First-principles data

Zr-Ti-Sn compound ZrTiSn (I4/mmm) / PET-OMat-S (machine-learned potential) / volume: 21.1 A^3/atom
palladium copper silicide (PdCu2Si) (Fmmm) / r2SCAN / volume: 12.5 A^3/atom
zirconium niobium molybdenum nitride (Zr2Nb3MoN6) (Amm2) / PBEsol / volume: 10.7 A^3/atom
Ir2P3N (P2_1) / N12 / volume: 13.5 A^3/atom